DFT results

Task: estimate the HSE result for interstitial O₂ in a-In₂O₃ (E_C − E_F = 0 eV, reference: O₂(g)) (remark: a learned potential made the glass; not checked against measurements, and a related check on crystals missed; without dispersion).
Answer: standard deviation σ of ΔE_f(q = 0) over sites adjoining voids 0.21 eV, standard deviation σ of ΔE_f(q = -1) over sites adjoining voids 0.43 eV and standard deviation σ of ΔE_f(q = -2) over sites adjoining voids 0.46 eV

Task: estimate the HSE06 (relaxed in HSE06) result for an interstitial H₂ in amorphous InGaZnO_x (In:Ga:Zn = 2:1:3) (E_C − E_F = 0 eV, reference: H₂(g)) (remark: a learned potential made the glass; not checked against measurements).
Answer: standard deviation of the formation energy of intact H₂ over void-adjacent sites in charge state 0 0.16 eV

Task: estimate the HSE result for O₂ as a molecular interstitial in an amorphous oxide with cation composition In:Zn = 1:1 (E_C − E_F = 0 eV, reference: O₂(g)) (remark: a learned potential made the glass; not checked against measurements, and a related check on crystals missed; without dispersion).
Answer: standard deviation σ of ΔE_f(q = 0) over sites adjoining voids 0.63 eV, standard deviation σ of ΔE_f(q = -1) over sites adjoining voids 0.29 eV and standard deviation σ of ΔE_f(q = -2) over sites adjoining voids 0.19 eV

Task: estimate the r²SCAN result for an interstitial N2 molecule in amorphous Ga2O3 (Fermi level at the conduction band minimum, against N2 gas) (remark: a learned potential made the glass; not checked against measurements; without dispersion).
Answer: standard deviation σ of ΔE_f(q = 0) over sites adjoining voids 0.57 eV

Q: What does r²SCAN give for the H₂ interstitial in melt-quenched amorphous InGaZnO₄ (quench rate: 3 K/ps) (E_C − E_F = 0 eV, reference: H₂(g)) (remark: a learned potential made the glass; not checked against measurements)?
A: The standard deviation of the formation energy of intact H₂ over void-adjacent sites in charge state 0 is 0.05 eV.

Task: estimate the HSE06 (relaxed in HSE06) result for an interstitial O2 molecule in amorphous In-Ga-Zn oxide (In:Ga:Zn = 3:1:1) (Fermi level at the conduction band minimum, against O2 gas) (remark: a learned potential made the glass; not checked against measurements, and a related check on crystals missed; without dispersion).
Answer: standard deviation σ of ΔE_f(q = 0) over sites adjoining voids 0.31 eV, standard deviation σ of ΔE_f(q = -1) over sites adjoining voids 0.35 eV and standard deviation σ of ΔE_f(q = -2) over sites adjoining voids 0.32 eV

Q: What does DD-PBE0 give for an interstitial O2 molecule in amorphous In-Zn oxide (In:Zn = 1:3) (Fermi level at the conduction band minimum, against O2 gas) (remark: a learned potential made the glass; not checked against measurements, and a related check on crystals missed; without dispersion)?
A: The standard deviation σ of ΔE_f(q = 0) over sites adjoining voids is 0.46 eV, the standard deviation σ of ΔE_f(q = -1) over sites adjoining voids is 0.32 eV and the standard deviation σ of ΔE_f(q = -2) over sites adjoining voids is 0.21 eV.